Simulation summary

## Ag3NbS2TeSe in Cm, #8
HSE06 results
remark: doubtful: it includes the strain energy of another functional's geometry
energy of mixing from Ag3NbS2Se2 and Ag3NbS2Te2 in the Cmm2 structure: -2.141 meV/atom